Calculated properties

Q: What does MS2 give for 3C-SiC (-1% equibiaxial strain in (001))?
A: The E(ε) − E(0) is 3.634 meV per atom and the direction-averaged in-plane stress σip (positive for tension) is -4.722 GPa.

Q: What does LDA give for tantalum vanadium fluoride (TaVF) (Cm) (under biaxial strain of +3% in the (001) plane, other dimensions fixed) (remark: doubtful)?
A: The E(ε) − E(0) is 23.01 meV per atom.

Q: What does PBEsol give for Al2Ga2GeO8 (C2/m) (-1% [001] uniaxial strain)?
A: The E(ε) − E(0) is 0.866 meV per atom and the axial stress under uniaxial loading (tensile positive) is -2.579 GPa.

Q: What does GFN1-xTB (tight binding) give for aluminum gallium phosphide (AlGa3P4) (P-43m) (under biaxial strain of +2.4% in the (001) plane, other dimensions fixed)?
A: The E(ε) − E(0) is 11.74 meV per atom and the direction-averaged in-plane stress σip (positive for tension) is 3.347 GPa.

Q: What does r²SCAN give for Ga3AsSb2 (I-4m2) (-1.2% [001] uniaxial strain)?
A: The E(ε) − E(0) is 0.912 meV per atom and the axial stress under uniaxial loading (tensile positive) is -0.825 GPa.

Q: What does PET-MAD-S 1.6 (machine-learned potential) give for zinc-blende ZnTe (under biaxial strain of -1.5% in the (001) plane, other dimensions fixed)?
A: The E(ε) − E(0) is 4.445 meV per atom and the direction-averaged in-plane stress σip (positive for tension) is -1.704 GPa.

Q: What does PBE give for strontium palladium oxide (Sr2PdO3) (Immm) (-0.75% equibiaxial strain in (100))?
A: The E(ε) − E(0) is 1.646 meV per atom and the direction-averaged in-plane stress σip (positive for tension) is -2.137 GPa.

Q: What does MACE-MPA-0 (machine-learned potential) give for V2Hf2CN3 (C2/m) (+2% equibiaxial strain in (100))?
A: The E(ε) − E(0) is 10.35 meV per atom and the direction-averaged in-plane stress σip (positive for tension) is 7.713 GPa.

Q: What does rigid-ion Morse (force field) give for SnGe2SiO8 (Cmm2) (+1% equibiaxial strain in (001))?
A: The E(ε) − E(0) is 2.890 meV per atom and the direction-averaged in-plane stress σip (positive for tension) is 4.651 GPa.

Q: What does r²SCAN give for Sc2InAlO6 (R3) (+2% biaxial strain in the (0001) plane)?
A: The E(ε) − E(0) is 11.20 meV per atom and the direction-averaged in-plane stress σip (positive for tension) is 8.156 GPa.

Q: What does PET-MAD-S 1.6+D3(BJ) (machine-learned potential) give for potassium telluride (K2Te) (Fm-3m) (strained +2.25% in shear between [001] and [110])?
A: The E(ε) − E(0) is 0.399 meV per atom and the τ_shear is 0.140 GPa.

Q: What does PBEsol give for ZnSiN2 (R-3m) (-1% equibiaxial strain in (0001))?
A: The E(ε) − E(0) is 3.316 meV per atom and the direction-averaged in-plane stress σip (positive for tension) is -6.332 GPa.

Task: estimate the Tersoff (force field) result for GeSi3 (R3m) (-2.4% uniaxial strain along [0001]).
Answer: E(ε) − E(0) 6.213 meV per atom and axial stress under uniaxial loading (tensile positive) -4.024 GPa

Task: estimate the PET-MAD-S 1.6 (machine-learned potential) result for Sn3GeO8 (Cmmm) (-3% [001] uniaxial strain, lateral dimensions fixed).
Answer: E(ε) − E(0) 15.77 meV per atom and axial stress under uniaxial loading (tensile positive) -15.21 GPa

Task: estimate the PET-OMAD-S (machine-learned potential) result for HfSi2O6 (C2) (under biaxial strain of +1.6% in the (001) plane, other dimensions fixed).
Answer: E(ε) − E(0) 1.595 meV per atom and direction-averaged in-plane stress σip (positive for tension) 1.054 GPa

Q: What does MACE-MPA-0 (machine-learned potential) give for FeSi-type RuSi (P213) (-0.75% biaxial strain in the (001) plane)?
A: The E(ε) − E(0) is 1.468 meV per atom and the direction-averaged in-plane stress σip (positive for tension) is -2.412 GPa.